Simulation summary

Task: estimate the DFT (LDA) result for the VCr(010) surface (Cmmm) (t_film = 6.2 Å).
Answer: density of states within about 0.2 eV of the Fermi energy 1.257 states/eV per atom

Q: What does vdW-DF-C09 give for Pb₅HgSe₆ (C2/m) (remark: doubtful: it includes the strain energy of another functional's geometry)?
A: The E_form is -0.5 eV atom⁻¹.

Task: estimate the DFT-HSE06 result for the cadmium sulphide(001) surface (P4₂/mnm) (t_film = 10.4 Å).
Answer: surface energy γ 0.4 J m-2

Q: What does DFT-PBEsol give for a neutral Al-on-In antisite defect in InGaAl₄Sb₆ (Pm) (supercell size: 48 atoms)?
A: The theoretical widest DOS gap near the Fermi level E_F is 0.666 eV and the theoretical electronic gap between occupied and empty levels is 0.666 eV.